Computed values

Compound	Case	Method	Remark	Cl 2p3/2 core-electron binding energy shift (ΔCEBE) relative to Cl bound to Zr in an isolated ZrCl4 molecule once the adsorbate-free substrate's work function is added [eV]	Cl 2p3/2 initial-state shift vs. Zr-bound Cl in ZrCl4(g), adsorbate-free surface work function added [eV]	Core-hole screening part of the Cl 2p3/2 CLS relative to Cl bonded to Zr in an isolated ZrCl4 molecule, with the pre-adsorption surface work function added to the binding energy [eV]
bare CoSi2(111), ending in a Si-Co-Si trilayer	Cl atom (bonded to Si and Co of the surface) of reacted ZrCl4 (split into Cl3Zr (on Co and Si) and Cl (on Co and Si)), coverage 0.91 per nm²	r2SCAN ΔSCF on r2SCAN+rVV10 geometries	not checked against measurements; other products may be lower	-1.89	0.80	-2.69